Al2Ge2O7 (space group C2/c) | r²SCAN | density ρ: 4.10 g/cc | cohesive energy: 5.64 eV per atom